Simulation summary

CoCu3Al4 [Im-3m] by r²SCAN -> K_0 153 GPa
Y5ThN6 [C2/m] by r²SCAN -> K_0 171 GPa
KLiBi2S4 [Cmcm] by r2SCAN+rVV10 -> K_0 47 GPa
Hg2NiTeO6 [R-3] by r²SCAN -> K_0 156 GPa